DFT results

Task: estimate the HSE12s result for L12 TiPd3 (Pm-3m) (-3.6% uniaxial strain along [111]).
Answer: calculated E_gap 0.00 eV

Q: What does SCAN+rVV10 give for Cs3ReH6 (Fm-3m)?
A: The ΔE_f is -0.11 eV per atom.

Q: What does r²SCAN give for Pb4SSe2Te (Cmmm)?
A: The atomic volume is 30.0 A^3/atom.

Q: What does AM05 give for GaW4GeC2 (P-6m2)?
A: The atomic volume is 13.1 A^3/atom.